DFT results

Formula	Space group	System	Theory	Result	experimental value
Li<sub>3</sub>GaH<sub>6</sub>	#148	-	r2SCAN	density 1.83 g/cm³; energy above competing phases 77 meV/atom; cohesive energy 2.37 eV/atom	-
EuHF<sub>3</sub>	#11	-	r²SCAN+U, with Eu²⁺ and U = 5 eV	position of the lowest empty 4f level by r2SCAN+U 15.5 eV; position of the highest filled 4f level by r2SCAN+U 4.6 eV	-
Th<sub>3</sub>Zr<sub>2</sub>Pt<sub>5</sub>Sn<sub>5</sub>	#5	-	r2SCAN	energy of formation -1.13 eV per atom	-
RhTeI	C2/m	-	r²SCAN+D4	volume 28.2 Å³ per atom	-
alpha-OsP<sub>4</sub>	-	-	HSE06	calculated band gap 1.27 eV	band gap 0.4 eV (r, CdP4 type, powder, 300 to 500 K, thermal gap, twice the resistivity activation energy, resistivity vs temperature)
AgGd<sub>3</sub>O<sub>6</sub>	#2	-	r²SCAN+rVV10	net moment 0.00 μB per atom	-
LiBiCl4	Cmmm	-	r²SCAN+rVV10	energy of formation -1.49 eV per atom	-
LiZrTiSi<sub>2</sub>	#136	-	PBE	energy of formation -0.55 eV per atom	-
Mo<sub>3</sub>Ru<sub>4</sub>Pd	#187	-	r2SCAN	calculated band gap 0.00 eV	-
Sr<sub>2</sub>FeCrAsO<sub>3</sub>	#129	-	r2SCAN	density 5.52 g/cm³; cohesive energy 5.04 eV/atom	-
K<sub>3</sub>Ni<sub>8</sub>P<sub>8</sub>	#12	-	the learned potential PET-OMATPES, at its own relaxed structure and not DFT's	volume, as a learned potential alone relaxes it 19.83 Å³ per atom; formation energy, as a learned potential alone relaxes it -0.529 eV per atom; energy above rivals, as a learned potential alone relaxes it 46 meV per atom	-
CsCuHfTe<sub>2</sub>Se	#63	-	r2SCAN	shear modulus 19 GPa; Young's modulus 47 GPa	-
TlAl<sub>2</sub>AsO<sub>6</sub>	#147	-	r²SCAN+rVV10	energy of formation -2.27 eV per atom	-
KTaCl<sub>6</sub>	#12	-	r²SCAN+rVV10	net moment 0.00 μB per atom	-
K<sub>2</sub>S<sub>2</sub>O<sub>5</sub>	#11	-	r2SCAN	energy of formation -1.69 eV per atom	formation enthalpy -362.6 kcal/mol (298 K)
ScTe	#225	-	r²SCAN+rVV10	net moment 0.00 μB per atom	-
U<sub>2</sub>Mo<sub>3</sub>Si<sub>4</sub>	#14	-	PBEsol	net moment 0.33 μB per atom	-
GdIr<sub>6</sub>B<sub>3</sub>	#6	-	r2SCAN	net moment 0.70 μB per atom	-
NaTl<sub>2</sub>BiF<sub>6</sub>	#148	-	r²SCAN+rVV10	net moment 0.00 μB per atom	-
Na<sub>2</sub>HgO<sub>2</sub>	#139	-	an optimally tuned hybrid with spin-orbit coupling	calculated band gap 3.74 eV	-
TiOBr	#59	-	r²SCAN+rVV10	energy of formation -2.42 eV per atom	-
BaLa2Fe2O7	I4/mmm	-	r²SCAN+rVV10	volume 13.2 Å³ per atom	-
Cu<sub>2</sub>ScSnSe<sub>4</sub>	#6	spin-paired calculation	r2SCAN	volume 22.5 Å³ per atom	-
La<sub>4</sub>N<sub>2</sub>S<sub>3</sub>	#58	-	HSE06	volume 23.9 Å³ per atom	-
Li2TlCuO3	P3m1	-	r2SCAN	volume 12.5 Å³ per atom	-
Ni<sub>3</sub>Cl<sub>8</sub>	#164	-	r2SCAN	energy of formation -0.71 eV per atom	-
LiCd<sub>2</sub>AlS<sub>4</sub>	#121	-	HSE06	energy of formation -1.10 eV per atom	-
SrPt<sub>3</sub>	#221	-	r2SCAN	density 15.28 g/cm³; cohesive energy 5.08 eV/atom; states at Fermi level 1.053 per eV per atom	-
Nb<sub>4</sub>RhP	#97	-	r2SCAN	density 8.51 g/cm³; energy above competing phases 67 meV/atom; cohesive energy 6.34 eV/atom; states at Fermi level 0.55 per eV per atom	-
CdSnSeBr<sub>2</sub>	#63	-	DD-r²SCANH with spin-orbit coupling	calculated band gap 3.26 eV	-
ScNi<sub>3</sub>BeGa	#160	-	r2SCAN	net moment 0.00 μB per atom	-
C<sub>3</sub>O<sub>3</sub>N<sub>3</sub>Cl<sub>3</sub>	#5	-	HSE06	calculated least direct gap 4.90 eV	-